First-principles data

Q: What does HSE06+D3(BJ) give for C54H58Si2 [P-1, No. 2]?
A: The theoretical band-gap energy is 1.1 eV.

Q: What does PBEsol+DMFT give for tantalum niobium molybdenum carbide (TaNb2MoC4) [Cm, No. 8]?
A: The theoretical band-gap energy is 0.0 eV.

Q: What does PBEsol give for intermetallic NbMn2Ga [Fm-3m, No. 225] (spins antiparallel between neighbouring (111) planes)?
A: The theoretical band-gap energy is 0.0 eV.

Q: What does HISS give for Sm4SbSe3 [I4/mmm, No. 139] ((001)-plane biaxial strain: -3%, cell clamped out of plane)?
A: The theoretical band-gap energy is 0.0 eV.

Task: estimate the HSE06 result for potassium palladium silver oxide (K5PdAgO2) [P4/mmm, No. 123].
Answer: theoretical band-gap energy 1.0 eV

Task: estimate the DD-r2SCANH result for C10H6Se2 [P-1] (on the lattice of C10H6S2).
Answer: theoretical band-gap energy 3.9 eV

Task: estimate the HSEsol result for Bi2O2Te (bismuth oxytelluride) [I4/mmm, No. 139].
Answer: theoretical band-gap energy 0.3 eV

Task: estimate the HSE06 result for intermetallic Co4PdNi [Cm, No. 8].
Answer: theoretical band-gap energy 0.0 eV